DFT results

HSE06 predicts that a 2D sheet of zirconium nitride bromide (ZrNBr) (strained -1% along both in-plane axes) has a computed bandgap of 2.67 eV.